Crystal; Space group; Case; Functional; Remark; Result
intermetallic Mg6Ir2Ag; P-3m1; (10-10) surface plane, 7.9 Å thick; SevenNet-0 (machine-learned potential); -; surface energy 1.08 J/m²
intermetallic Zr3RuRh2; P-3m1; point defect Ti_Zr (next to 5 Rh and 3 Ru), substitution level 1/18; SevenNet-0 (machine-learned potential); -; substitution energy -0.04 eV
Ga4Au4Pd3NiPt4; I4mm; -; PET-OMat-S (machine-learned potential); -; "transverse speed of sound in a polycrystal 1.626 km/s; elastic Debye temperature 219.3 K"
AgInZrTe3; P21/m; (010) surface, 10.2 Å film; HSE06; doubtful: it includes the strain energy of another functional's geometry; surface energy 0.34 J/m²
Cu4As; I4/m; (100) surface, 8.7 Å film; PBEsol; -; work function 4.47 eV
intermetallic Ca2Pd6Sn; P-3m1; (0001) surface plane, 6.0 Å thick; LDA; doubtful; work function 4.83 eV
tin germanide (Sn2Ge5); P1; point defect Va_Sn⁰ (site 1 of 4), 28-site supercell, μ_Sn at the Sn-rich limit; r2SCAN+SOC; doubtful: it includes the strain energy of another functional's geometry; defect formation energy 2.34 eV
intermetallic Sc3ZrGa12; P4/mmm; point defect Va_Ga⁰ (site 3 of 5), 32-site supercell, all Δμ = 0 relative to the elemental phases; r2SCAN; -; defect formation energy 0.60 eV
intermetallic Ba5Sr2Ca5; C2/m; point defect Ca_Ba⁰ (next to 2 Ba, 8 Ca and 4 Sr), 36-site supercell, all Δμ = 0 relative to the elemental phases; HSE06; doubtful: it includes the strain energy of another functional's geometry; defect formation energy 0.11 eV
intermetallic HfPt4In; P21/m; point defect Co_Pt (next to 3 Hf, 1 In and 8 Pt), substitution level 1/16; r2SCAN; -; "density of states within about 0.4 eV of the Fermi level 0.337 states/eV per atom; spin polarisation near the Fermi level -17.50 %; net spin moment of the cell 1.808 μB; largest spin moment on one atom 1.826 μB"
ordered GaAs0.25Sb0.75; P-4m2; point defect Va_As⁰, cell size N_atoms = 32; HSE06; -; computed gap between filled and empty levels 0.000 eV
gadolinium nickel arsenide (Gd2Ni12As7); P-6; point defect Ba_Gd (18-fold site), substitution level 1/4; PBEsol; -; "lattice constant a 9.288 Å; lattice constant c 3.837 Å; mean distance from the doped site to its 18 nearest neighbours 3.154 Å; change in volume per atom 2.051 %"
strontium nickel germanide (SrNi3Ge2); P63/mmc; (10-10) surface plane, 3.5 Å thick; HISS; -; work function 4.50 eV
zirconium chromium boride (ZrCrB); P4/nmm; (001) surface plane, 6.7 Å thick; rev-vdW-DF2; doubtful: it includes the strain energy of another functional's geometry; surface energy 1.97 J/m²
SmCu2Sn2; P4/nmm; -; HSE03; -; computed band gap 0.00 eV
ordered Cs0.75Rb0.25F2; Immm; -; r2SCAN; -; "density 4.284 g/cm³; mean distance to the nearest neighbour 2.223 Å; lattice constant a 5.830 Å; lattice constant b 7.272 Å; lattice constant c 11.63 Å; mean distance from Cs to its 2 nearest neighbours 2.625 Å"
Y8SiAs4S3; R-3m; point defect Ge_As (site 1 of 2), substitution level 1/8; HSE06; -; density of states within about 0.4 eV of the Fermi level 0.181 states/eV per atom
Sc4PSe2S; P2/m; neutral S interstitial, 32-atom cell; rMS-RPBEl; -; density of states within about 0.4 eV of the Fermi level 0.400 states/eV per atom
intermetallic BaY3Ru; P63/mmc; point defect Va_Y⁰, 30-site supercell, all Δμ = 0 relative to the elemental phases; HSE06; doubtful: it includes the strain energy of another functional's geometry; defect formation energy 2.30 eV
cubic ZrBaO3; -; point defect P_O, 8.33% P-doped; TASK; -; "net spin moment of the cell 0.996 μB; largest spin moment on one atom 0.346 μB"
nickel silicide (Ni5Si); Cmmm; point defect Va_Ni⁰ (site 3 of 3), cell size N_atoms = 36; PBEsol; -; "mean outward shift of the defect site's first shell of neighbours -0.037 Å; largest shift of a host atom 0.194 Å"
HfSeTe; C2/m; -; r2SCAN+D3(BJ)-ATM; doubtful: the average over energy may be far from the value at the Fermi level itself, and can even change the other way; density of states within about 0.4 eV of the Fermi level 0.105 states/eV per atom
iron silicide (Fe5Si); P4/mmm; point defect Ge_Si, substitution level 1/4; PET-OMat-S (machine-learned potential); -; substitution energy 0.94 eV
zirconium zinc oxide (Zr4ZnO2); P21/m; point defect Zn_i⁰, cell size N_atoms = 28; TASK; -; density of states within about 0.4 eV of the Fermi level 0.449 states/eV per atom
copper bismuth oxide (CuBi3O6); P2/m; (110) surface plane, 6.3 Å thick; HSE06; -; computed band gap 1.96 eV
intermetallic KAu3Sn3; Pmmn; (010) surface plane, 11.5 Å thick; PBEsol; -; work function 4.09 eV
CoIn5; I4/mcm; Cu substituting for Co, 1 in 4; r2SCAN; doubtful; substitution energy -0.34 eV
indium gallium aluminum antimonide (InGaAl3Sb5); R3m; (11-20) surface plane, 6.6 Å thick; LDA; -; computed band gap 0.16 eV
intermetallic Ag7In6; R-3m; -; r2SCAN+SOC; doubtful; density of states within about 0.4 eV of the Fermi level 0.337 states/eV per atom
intermetallic NbAu2; P6/mmm; -; r2SCAN+rVV10; -; density of states within about 0.4 eV of the Fermi level 0.343 states/eV per atom
intermetallic Y9ZnGa2; Cmmm; -; r2SCAN; -; "density of states within about 0.4 eV of the Fermi level 1.114 states/eV per atom; shear modulus (Hill average) 29.17 GPa; Young's modulus (Hill average) 72.85 GPa; energy of mixing from Y3Zn and Y3Ga in the P4/mmm structure -5.194 meV/atom; Poisson's ratio (Hill average) 0.249; longitudinal speed of sound in a polycrystal 4.220 km/s"
intermetallic Ir3RhIn4; I4/mmm; point defect In_Ir⁰ (14-fold site), cell size N_atoms = 32; HSE06; -; density of states within about 0.4 eV of the Fermi level 0.403 states/eV per atom